Task: estimate the PBEsol result for Np2Pt2Tl (P4/mbm) (remark: not the ground state).
Answer: computed bandgap 0.00 eV

Q: What does AM05 give for Al2S3 (dialuminum trisulfide) (Pna2_1)?
A: The computed bandgap is 1.69 eV.
In experiments on Al2S3 (α, P61), the band gap is 4.1 eV (300 K).

Task: estimate the WC result for Ag5Pd5Sn2 (Pmm2) (Pmm2 order with 58% unlike pairs).
Answer: computed bandgap 0.00 eV

Q: What does HSE06+D3 give for cytosine monohydrate (C4H7N3O2)?
A: The computed bandgap is 4.62 eV.

Q: What does HSE06 give for Al2B4As3PSb2 (Cm)?
A: The computed bandgap is 1.12 eV.

Task: estimate the rev-vdW-DF2 result for LaCdGeI (R-3m).
Answer: computed bandgap 0.79 eV

Task: estimate the PBEsol result for Cd2InSn (P2_1/m) (on the lattice of Ag2InSn).
Answer: computed bandgap 0.00 eV

Q: What does B3LYP give for AuCl3 (auric chloride) (P2_1/c) (at 8 GPa)?
A: The computed bandgap is 2.52 eV.